Calculated properties

Crystal; Method; Shortest interfacial Ti–N bond, adsorbate Ti to surface N [angstrom]; Shortest bond from adsorbate Ti to surface Ti [angstrom]; Shortest interfacial O–Ti bond, adsorbate O to surface Ti [angstrom]; Ti–O bond length in the adsorbate [angstrom]
adsorbed TiO on N/Ti-terminated TiN(100); rev-vdW-DF2; 1.90; 2.78; 2.00; 1.73